First-principles data

When the aqueous equilibrium [GeCl4] + Cl⁻ + H2O ⇌ [GeCl5(H2O)]⁻ is calculated with ωB97M-V/SMD//B3LYP-D4 with no outer waters (remark: this method missed its lab check; the method's mean absolute error on like measurements is 8.1 log units), the log stability constant (log₁₀ K) at 25 °C is 0.6 and the Δ_rG° at 25 °C is -3.5 kJ/mol.